[HSE06 on r2SCAN geometries] GaAs [#216], interstitial H at the core of the 30° Shockley partial dislocation with As core atoms, Burgers vector 1/6⟨112⟩, line along ⟨110⟩, glide plane (111), core structure: glide set, with its core atoms paired along the line, one defect per 16.0 Å of line (remark: the same calculation in r2SCAN missed its lab check in Si; includes the potential of a charged line, which depends on the cell): binding energy to the dislocation (positive = attractive) for a mid-gap Fermi level, charge state -1 at the core and +1 in the bulk = 1.34 eV, segregation energy to the dislocation for charge state -1, sign chosen so that positive means attraction = 1.81 eV
[dielectric-dependent r2SCAN hybrid on r2SCAN geometries] SiC [#186], Si-site Al impurity at the basal 90° Shockley partial dislocation with C core, 4H polytype, Burgers vector 1/3⟨1-100⟩, line along ⟨11-20⟩, glide plane (0001), core structure: glide set, with the double-period reconstruction, one defect per 12.3 Å of line (remark: the same calculation in r2SCAN missed its lab check in Si): segregation energy to the dislocation for charge state -1, sign chosen so that positive means attraction = 0.51 eV